Calculated properties

When the boron-beryllium pair (B_Ga–Be_i) in wurtzite GaN (charge +1, spin 1/2, about Cs symmetry, nucleus: Be with 3 N at 1.62 to 1.80 Å, 1 B at 1.89 Å and 3 Ga at 2.38 to 2.54 Å, part of the defect, 1.89 Å from the atom with the most spin) is calculated with HSE06 hybrid DFT (remark: this charge is never the stable one), the smallest in absolute value of the three ⁹Be principal hyperfine couplings is -1.01 MHz, the principal ⁹Be hyperfine coupling of middle magnitude is 1.10 MHz and the ⁹Be hyperfine tensor principal value of greatest absolute size is 1.31 MHz.